Simulation summary

single iridium adatom on molybdenum (110) subjected to 1.5% in-plane biaxial compression / r²SCAN+rVV10 / adatom–Mo bond length (shortest) at the most stable site 2.42 angstrom / perpendicular height over the clean surface's highest atom, in the most favorable site 1.83 angstrom / net Bader charge at the lowest-energy adsorption site -0.85 e / unsigned Hirshfeld spin moment of the adatom in its ground-state adsorption site 0.00 μB